First-principles data

Q: What does r²SCAN give for a Ga atom (bonded to 4 O; 3.76 Å from the defect) at interstitial H (charge +1; as a hydroxyl; nearest metals Zn at 2.4 Å, Ga at 2.5 Å, Zn at 2.6 Å, Ga at 2.6 Å and Zn at 2.8 Å) in amorphous Ga-Zn oxide (Ga:Zn = 1:5) (remark: such values missed their lab check; a learned potential made the glass)?
A: The ⁷¹Ga quadrupole coupling constant (C_Q) is 27.3 MHz and the quadrupolar asymmetry is 0.24.

Q: What does LAK on r2SCAN geometries give for a Ga atom (bonded to 6 O at 1.91 to 2.26 Å) in amorphous 1:4:1 indium-gallium-zinc oxide (defect-free quenched configuration #4) (remark: such values missed their lab check; a learned potential made the glass)?
A: The ⁷¹Ga quadrupole coupling constant (C_Q) is 16.7 MHz.

Task: estimate the HSE06 on r2SCAN geometries result for a Ga atom (bonded to 4 O; 3.10 Å from the defect) at an O vacancy (charge +2; the missing O was bonded to 3 Ga; nearest metals Ga at 2.2 Å, Ga at 2.6 Å, Ga at 2.6 Å, Ga at 3.1 Å and Ga at 3.2 Å) in amorphous indium gallium oxide with an atomic In:Ga ratio of 1:2 (remark: such values missed their lab check; a learned potential made the glass; includes a lasting rearrangement of the glass).
Answer: ⁷¹Ga quadrupole coupling constant (C_Q) 27.9 MHz

Q: What does LAK on r2SCAN geometries give for a Ga atom (bonded to 4 O at 1.84 to 1.90 Å) in amorphous 2:3:1 indium-gallium-zinc oxide (defect-free quenched configuration #7) (remark: such values missed their lab check; a learned potential made the glass)?
A: The ⁷¹Ga quadrupole coupling constant (C_Q) is -16.9 MHz.

Q: What does LAK on r2SCAN geometries give for a Ga atom (with a share of the trapped electrons; neighbours O at 1.87, 1.98 and 2.02 Å; nearest metal Ga at 2.55 Å; 1.49 Å from the defect) at an O vacancy (charge 0; the missing O was bonded to 3 Ga; nearest metals Ga at 1.5 Å, Ga at 1.7 Å, Ga at 2.9 Å, Ga at 3.0 Å and Zn at 3.5 Å) in amorphous Ga-Zn oxide (Ga:Zn = 5:1) (remark: such values missed their lab check; a learned potential made the glass)?
A: The ⁷¹Ga quadrupole coupling constant (C_Q) is -25.2 MHz and the quadrupolar asymmetry is 0.65.

Q: What does r2SCAN with semicore states give for a Ga atom (bonded to 4 O at 1.82 to 1.87 Å) (the lower in coupling of 2 such) in am-Ga$_{2}$O$_{3}$ (defect-free quenched configuration #8) (remark: such values missed their lab check; a learned potential made the glass)?
A: The ⁷¹Ga quadrupole coupling constant (C_Q) is -17.8 MHz.

Q: What does HSE06 on r2SCAN geometries give for a Ga atom (bonded to 5 O; to 6 O without the defect; 3.50 Å from the defect) at interstitial H (charge -1; as a hydroxyl; nearest metals Zn at 2.2 Å, Zn at 2.5 Å, Ga at 2.7 Å, Ga at 2.8 Å and Ga at 3.0 Å) in amorphous Ga-Zn oxide (Ga:Zn = 1:1) (remark: such values missed their lab check; a learned potential made the glass; metals trap two of the electrons)?
A: The ⁷¹Ga quadrupole coupling constant (C_Q) is 15.3 MHz.

Q: What does LAK on r2SCAN geometries give for a Ga atom (bonded to 4 O at 1.84 to 1.90 Å) (the higher in coupling of 2 such) in amorphous indium gallium oxide with an atomic In:Ga ratio of 1:5 (defect-free quenched configuration #5) (remark: such values missed their lab check; a learned potential made the glass)?
A: The ⁷¹Ga quadrupole coupling constant (C_Q) is -10.1 MHz.

Task: estimate the LAK on r2SCAN geometries result for a Ga atom (neighbours O at 1.87, 1.93, 1.96 and 1.96 Å; H at 1.73 Å; nearest metal Ga at 3.03 Å; 1.72 Å from the defect) at interstitial H (charge -1; as H on metal; nearest metals Ga at 1.7 Å, In at 2.3 Å, Ga at 2.9 Å, Ga at 3.2 Å and In at 3.3 Å) in amorphous indium gallium oxide with an atomic In:Ga ratio of 3:1 (remark: such values missed their lab check; a learned potential made the glass; usually not the lowest form at this charge).
Answer: ⁷¹Ga quadrupole coupling constant (C_Q) 25.3 MHz and quadrupolar asymmetry 0.24

Task: estimate the HSE06 on r2SCAN geometries result for a Ga atom (bonded to 4 O and 1 H; to 4 O without the defect; 1.83 Å from the defect) at an O vacancy with one H 2.6 Å away (charge -1; as H on metal; the missing O was bonded to 1 Ga and 3 Zn; the metals nearest to the vacant site are Ga at 1.5 Å, Zn at 1.7 Å, Zn at 1.8 Å, Zn at 3.0 Å and Ga at 3.3 Å) in amorphous 1:3:2 indium-gallium-zinc oxide (remark: such values missed their lab check; a learned potential made the glass; metals trap two of the electrons, and in HSE06 such forms are almost never as stable as charge +1).
Answer: ⁷¹Ga quadrupole coupling constant (C_Q) -34.0 MHz

Task: estimate the r²SCAN result for a Ga atom (bonded to 5 O; to 4 O without the defect; 3.25 Å from the defect) at an O vacancy with one H 4.0 Å away (charge -1; as H on metal; the missing O was bonded to 2 In and 2 Zn; the metals nearest to the vacant site are In at 1.3 Å, In at 1.7 Å, In at 2.8 Å, Zn at 3.8 Å and Ga at 3.8 Å) in amorphous 3:1:2 indium-gallium-zinc oxide (remark: such values missed their lab check; a learned potential made the glass; metals trap two of the electrons, and in HSE06 such forms are almost never as stable as charge +1).
Answer: ⁷¹Ga quadrupole coupling constant (C_Q) -15.5 MHz and quadrupolar asymmetry 0.24

Task: estimate the LAK on r2SCAN geometries result for a Ga atom (bonded to 5 O; 2.85 Å from the defect) at an O vacancy holding two H (charge +2; as one H on metal and a hydroxyl; the missing O was bonded to 2 Ga and 1 Zn; nearest metals Ga at 1.8 Å, Zn at 1.9 Å, Ga at 2.8 Å, Ga at 3.2 Å and In at 3.5 Å) in amorphous 10:1:1 indium-gallium-zinc oxide (remark: such values missed their lab check; a learned potential made the glass).
Answer: ⁷¹Ga quadrupole coupling constant (C_Q) 23.8 MHz

Q: What does HSE06 on r2SCAN geometries give for a Ga atom (bonded to 4 O; 3.09 Å from the defect) at interstitial H (charge -1; as a hydroxyl; nearest metals Zn at 2.4 Å, Zn at 2.4 Å, In at 2.6 Å, In at 2.7 Å and Ga at 3.1 Å) in amorphous 5:1:6 indium-gallium-zinc oxide (remark: such values missed their lab check; a learned potential made the glass; it may ionize in a larger cell; metals trap two of the electrons, and in HSE06 such forms are almost never as stable as charge +1)?
A: The ⁷¹Ga quadrupole coupling constant (C_Q) is 21.7 MHz.

Task: estimate the LAK on r2SCAN geometries result for a Ga atom (bonded to 4 O at 1.84 to 1.90 Å) in amorphous indium gallium oxide with an atomic In:Ga ratio of 2:1 (defect-free quenched configuration #6) (remark: such values missed their lab check; a learned potential made the glass).
Answer: ⁷¹Ga quadrupole coupling constant (C_Q) 22.1 MHz

Task: estimate the LAK on r2SCAN geometries result for a Ga atom (bonded to 5 O; 3.98 Å from the defect) at an O vacancy holding one H (charge -1; as H on metal; the missing O was bonded to 2 In and 2 Ga; nearest metals Ga at 1.9 Å, In at 2.1 Å, In at 2.2 Å, Ga at 2.3 Å and Ga at 3.6 Å) in amorphous indium gallium oxide with an atomic In:Ga ratio of 1:1 (remark: such values missed their lab check; a learned potential made the glass; metals trap two of the electrons, and in HSE06 such forms are almost never as stable as charge +1).
Answer: ⁷¹Ga quadrupole coupling constant (C_Q) 21.6 MHz

Q: What does LAK on r2SCAN geometries give for a Ga atom (neighbours O at 1.90, 1.91, 1.94 and 2.12 Å; H at 1.58 Å; nearest metal Zn at 2.90 Å; 1.58 Å from the defect) at an O vacancy with one H 3.5 Å away (charge -1; as H on metal; the missing O was bonded to 1 In and 2 Ga; the metals nearest to the vacant site are In at 1.5 Å, Ga at 1.7 Å, In at 2.6 Å, Ga at 2.9 Å and Ga at 3.2 Å) in amorphous 1:2:1 indium-gallium-zinc oxide (remark: such values missed their lab check; a learned potential made the glass; metals trap two of the electrons, and in HSE06 such forms are almost never as stable as charge +1)?
A: The ⁷¹Ga quadrupole coupling constant (C_Q) is -17.3 MHz and the quadrupolar asymmetry is 0.39.

Task: estimate the HSE06 on r2SCAN geometries result for a Ga atom (bonded to 4 O; 2.79 Å from the defect) at interstitial H (charge +1; as a hydroxyl; nearest metals Ga at 2.4 Å, Zn at 2.5 Å, Ga at 2.8 Å, Zn at 2.9 Å and Ga at 3.1 Å) in amorphous In-Ga-Zn oxide (In:Ga:Zn = 3:2:1) (remark: such values missed their lab check; a learned potential made the glass; the sign means little, as η is near 1).
Answer: ⁷¹Ga quadrupole coupling constant (C_Q) -8.6 MHz

Task: estimate the LAK on r2SCAN geometries result for a Ga atom (bonded to 4 O; 3.63 Å from the defect) at an O vacancy (charge 0; the missing O was bonded to 1 Ga and 3 Zn; nearest metals Ga at 1.4 Å, Zn at 2.0 Å, Zn at 2.4 Å, Zn at 2.5 Å and Ga at 3.4 Å) in amorphous gallium zinc oxide with an atomic Ga:Zn ratio of 1:2 (remark: such values missed their lab check; a learned potential made the glass; includes a lasting rearrangement of the glass).
Answer: ⁷¹Ga quadrupole coupling constant (C_Q) 14.4 MHz

Task: estimate the r2SCAN with semicore states result for a Ga atom (bonded to 4 O at 1.80 to 1.90 Å) in amorphous In-Ga-Zn oxide (In:Ga:Zn = 1:1:2) (defect-free, quenched sample 7) (remark: such values missed their lab check; a learned potential made the glass; the sign means little, as η is near 1).
Answer: ⁷¹Ga quadrupole coupling constant (C_Q) 15.1 MHz

Task: estimate the LAK on r2SCAN geometries result for a Ga atom (bonded to 4 O; 3.68 Å from the defect) at an O vacancy (charge 0; the missing O was bonded to 2 Ga and 1 Zn; nearest metals Ga at 1.5 Å, Ga at 1.6 Å, Zn at 2.4 Å, Zn at 3.1 Å and Ga at 3.2 Å) in amorphous gallium zinc oxide with an atomic Ga:Zn ratio of 2:1 (remark: such values missed their lab check; a learned potential made the glass).
Answer: ⁷¹Ga quadrupole coupling constant (C_Q) -15.1 MHz